Formula & Symmetry & Case & Functional & Remark & Result \\
\hline
CdInAlO4 & R3m & - & DFT (PBEsol) & - & formation energy from the elements -1.94 eV per atom \\
hexagonal Cl3 Cs1 Sc1 & P6$_{3}$/mmc, No. 194 & neutral missing Sc atom, simulation box of 30 atoms & TPSS & doubtful: the average over energy may be far from the value at the Fermi level itself, and can even change the other way & electronic DOS in a window of about ±0.4 eV centered on the Fermi energy 0.148 states/eV per atom \\